DFT results

Q: What does LDA (SIESTA, relaxed, single-ζ) give for the Σ5(210) Co GB co-doped with H (interstitial position 2) and P (compact substitutional position)?
A: The grain boundary specific resistivity is 0.8245 fΩ m².

Task: estimate the PET-MAD (a learned potential, unrelaxed) result for sample 1 of the interface between amorphous Ti0.62(Si,Ge)0.38 and the underlying Si0.5Ge0.5 with Ga-for-Ge substitution in the film (site 7, adjacent to 8 Ti and 1 Si).
Answer: segregation energy with respect to a bulk site 0.515 eV

Task: estimate the a tunnelling model on r2SCAN (VASP, relaxed, k points: 4) result for As_Si at the a-Ti0.50Si0.50/Si contact (plane 5, site 3, 4 Si neighbours, wide sample 2).
Answer: base-10 logarithm of the contact resistivity in Ω·cm² -9.49

Q: What does LDA (SIESTA, on a learned potential's structure, single-ζ) give for the Ru (10-11) grain boundary with O at interstitial site 1?
A: The grain boundary specific resistivity is 0.7562 fΩ m².

Q: What does r2SCAN (our DFT code, unrelaxed, spin orbit: False) give for In for Ge in plane 3 (site 4, with 2 Ge and 2 Si as neighbours) at a contact of amorphous Ti0.50(Si,Ge)0.50 on Si0.5Ge0.5, sample 9?
A: The segregation energy with respect to a bulk site is -0.658 eV and the ΔSBH for electrons is 0.575 eV.

Task: estimate the PET-MAD (a learned potential) result for Sb hopping along Si²⁺-O-Si²⁺ at a Si(001)/SiO2 interface, model A (across 14: Si-O-Si 142°) at -1.4% strain.
Answer: defect formation energy E_form, taking the atom in crystalline silicon as the reference 2.98 eV and Em 0.313 eV

Q: What does PET-MAD (a learned potential) give for the O/Ag(111) system at an applied strain of +3.6%?
A: The adsorption energy of oxygen at a coverage of 1/4 ML is -1.63 eV, the energy of adsorption of additional oxygen from 1/4 up to 1/2 monolayer coverage is -0.469 eV, the differential O adsorption energy from 1/2 to 1 ML is 0.889 eV and the frequency of the oxygen vibration normal to the surface at 1/4 ML coverage is 319 cm-1.

Q: What does HSE06 (our DFT code) give for O2 on the oxygen-precovered (110) surface of niobium (1/4 monolayer, -2% strain)?
A: The energy barrier for O2 dissociation is 0.039 eV, the energy of dissociative adsorption of O2 is -9.80 eV and the initial work function before O2 adsorbs is 4.54 eV.

Q: What does r2SCAN (CP2K, on a learned potential's structure) give for a (11-21) grain boundary in Ru with S substituted at both the large- and small-volume sites?
A: The grain boundary specific resistivity is 1.005 fΩ m².

Q: What does r2SCAN (VASP, relaxed, k points: 4, spin orbit: False) give for the tin dopant replacing silicon at film site 3, next to 5 Ti and 2 Si atoms, in sample 23 of an amorphous Ti0.50Si0.50 contact to silicon?
A: The segregation energy with respect to a bulk site is -0.418 eV, the ΔSBH for electrons is -0.037 eV and the dopant-induced volume change is 4.35 Å³.

Q: What does r2SCAN (our DFT code, on a learned potential's structure) give for a Σ5(210) grain boundary in Rh with a vacancy at the tight site in a 2-fold supercell?
A: The grain boundary specific resistivity is 0.468 fΩ m².

Q: What does PET-MAD (a learned potential) give for Si hopping along Si⁰-Si²⁺-NH(for O) at a rough Si(001)/SiO2 interface (entry 27: Si-Si 2.45 Å, Si-O-Si 142°) at +1.0% strain?
A: The defect formation energy E_form, taking the atom in crystalline silicon as the reference is 2.92 eV and the total-energy change for the migration step is -0.465 eV.

Q: What does r²SCAN give for antimony replacing silicon at site 1 (surrounded by 2 Ge and 2 Si) in atomic layer 1 of sample 11 of an amorphous Ti0.50(Si,Ge)0.50 contact on Si0.5Ge0.5?
A: The dopant-induced volume change is 8.96 Å³, the energy retained once the dopant has been removed is 0.00071 eV and the magnitude of the volume change remaining once the dopant is removed is 0.030 Å³.

Task: estimate the LDA (CP2K, on a learned potential's structure) result for a Σ5(310) W GB with Si_i at site 1.
Answer: grain boundary specific resistivity 1.366 fΩ m²

Q: What does PET-MAD (a learned potential) give for a (10-11) Ru GB with C solute occupying the substitutional site with less free volume?
A: The segregation energy normalised per defect is 0.0304 eV, the GB energy is 0.435 J m⁻² and the grain-boundary free volume is 0.546 Å.

Q: What does PET-MAD (a learned potential) give for the Ge jump along the O-Si⁴⁺-O unit at site 13, with Si-O-Si angles of 131° and 150°, in model A of the Si(110)/SiO2 interface strained by -0.1%?
A: The defect formation energy E_form, taking the atom in crystalline silicon as the reference is 4.14 eV and the Em is 2.87 eV.